We ran DFT-PBEsol on Ga₃AlMg₁₀Ca₂ [C2, monoclinic] (remark: doubtful: the cell and its end members may not have kept one structure) and found that its mixing energy relative to CaMg₅Ga₂ and CaMg₅Al₂ in the Immm structure is 5.008 meV per atom.